crystal & space group & case & theory & remark & result \\
\hline
cubic ZnTa2N4 & Fd-3m & neutral V_Ta center, 28-atom simulation cell & r²SCAN+D3(BJ) & doubtful: the moment doesn't fit the electron count, so bands are partly filled on this k-mesh & calculated widest gap near the Fermi level 0.299 eV; calculated gap between filled and empty levels 0.000 eV \\
tetragonal ordered Zr0.25Ti0.75V2N & I4mm & - & PET-OMat-S (machine-learned potential) & - & shear modulus (Hill average) 75.82 GPa; Young's modulus (Hill average) 201.3 GPa; highest zone-centre vibration of the computed cell 641.3 cm⁻¹; energy of mixing from TiV2N and ZrV2N in the P4/nmm structure 22.23 meV/atom; Poisson's ratio (Hill average) 0.328; longitudinal speed of sound in a polycrystal 7.054 km/s \\
Ge11Si & P31m & neutral Li interstitial, 72-atom cell, Ge-rich & MACE-MPA-0 (machine-learned potential) & - & formation energy -0.10 eV \\
hexagonal CoCu2 (11-20) surface & P-6m2 & 4.9 Å thick layer & r²SCAN & - & work function 4.42 eV \\
triclinic ordered Sn1.5Si2.5GeC3 & P1 & Al_Si center (site 5 of 5), substituted fraction x = 1/10 & SOGGA & doubtful: it includes the strain energy of another functional's geometry & substitution energy -0.81 eV \\
ReB2-type WB2 & P63/mmc & (10-10) surface, 7.6 Å film & r²SCAN & - & work function 4.31 eV \\
orthorhombic ZnGeSbP & I2_12_12_1 & - & r²SCAN & - & transverse speed of sound in a polycrystal 2.816 km/s; elastic Debye temperature 322.8 K \\
LaCuHf2N4 & Cmcm & - & vdW-DF3-opt2 & doubtful: it includes the strain energy of another functional's geometry & formation energy -1.53 eV/atom \\
rhombohedral Al3C & R-3m & Ga_Al center (12-fold site), substituted fraction x = 1/21 & HSE06 & doubtful: it includes the strain energy of another functional's geometry & substitution energy -0.14 eV \\
CsMg2Zn2As3 & P-4m2 & neutral As-on-Mg antisite, 32-atom cell & PBEsol & doubtful & net spin moment of the cell 0.109 μB; largest spin moment on one atom 0.028 μB \\
hexagonal CaPd2Ga3 & P6/mmm & neutral Ca_i center, 36-atom simulation cell & PBEsol & - & density of states within about 0.4 eV of the Fermi level 0.423 states/eV per atom \\
tetragonal ordered Cd0.625Hg0.375Te & P-4 & Zn_Cd center (site 2 of 4), substituted fraction x = 1/10 & r²SCAN & - & calculated widest gap near the Fermi level 0.532 eV; calculated gap between filled and empty levels 0.532 eV \\